K3Zn2O4 (C2/c)
functional: HSE06 hybrid DFT
sizes of the largest moments within atomic spheres (O): 0.22 μB

La2CoPdO6 (P21/c, No. 14)
functional: HSE06 hybrid DFT
sizes of the largest moments within atomic spheres (Co): 2.54 μB

copper manganite (Imma, No. 74)
functional: HSE06 hybrid DFT
sizes of the largest moments within atomic spheres (Mn): 3.43 μB
sizes of the largest moments within atomic spheres (Cu): 0.17 μB

AgNi2AuO4 (P-6m2)
functional: HSE06 hybrid DFT
sizes of the largest moments within atomic spheres (Ni): 1.32 μB
sizes of the largest moments within atomic spheres (Au): 0.20 μB
sizes of the largest moments within atomic spheres (O): 0.12 μB